First-principles data

When HgCd3InTe5I [R3c] is calculated with HSE06 hybrid DFT, the formation energy from the elements is -0.44 eV/atom.